DFT results

amorphous SiO2 with 4.1 OH per nm², bis(cyclopentadienyl)ruthenium adsorbed on a full inhibitor layer of trimethoxy(propyl)silane (bound by Si(nPr)(OMe)3 + H* → SiC5H13O2* + CH4O; 2.8 per nm²), less one molecule per cell,, 1.45 nm² cell, gas at 10 Pa
functional: transition-state theory on ωB97M-V//r2SCAN+rVV10
remark: not checked against measurements; one patch of a glass that a learned potential made; the slab has a lower form; with estimated vibrations
log10 of the equilibrium fractional coverage by the intact molecule at 250 °C, ignoring reactions: -5.4

amorphous Si3N4 with 4.3 NH2 and 4.3 NH per nm², tetrakis(dimethylamido)hafnium adsorbed on a full inhibitor layer of dichlorodimethylsilane (bound by SiMe2Cl2 + H* → SiC2H6Cl* + HCl; 2.6 per nm²), less one molecule per cell,, 1.16 nm² cell, gas at 10 Pa
functional: transition-state theory on rev-vdW-DF2//r2SCAN+rVV10
remark: not checked against measurements; one patch of a glass that a learned potential made; the slab has a lower form; with estimated vibrations
log10 of the equilibrium fractional coverage by the intact molecule at 250 °C, ignoring reactions: -8.7

clean Ru(0001) surface, (benzene)(1,3-cyclohexadiene)ruthenium adsorbed on a full inhibitor layer of acetic acid (bound by AcOH → C2H3O2* + ½ H2; 7.6 per nm²), less one molecule per cell,, 1.57 nm² supercell, gas pressure 10 Pa
functional: transition-state theory on rev-vdW-DF2//r2SCAN+rVV10
remark: not checked against measurements; with estimated vibrations
log10 of the equilibrium fractional coverage by the intact molecule at 250 °C, ignoring reactions: -10.5

bare W(110), bis(ethylbenzene)molybdenum adsorbed on a full inhibitor layer of butanethiol (bound by BuSH → C4H9* + S* + ½ H2; 2.7 per nm²), less one molecule per cell,, 1.48 nm² cell, gas at 10 Pa
functional: transition-state theory on r2SCAN+rVV10
remark: not checked against measurements; a structure isn't fully relaxed; with estimated vibrations
log10 of the equilibrium fractional coverage by the intact molecule at 250 °C, ignoring reactions: -3.6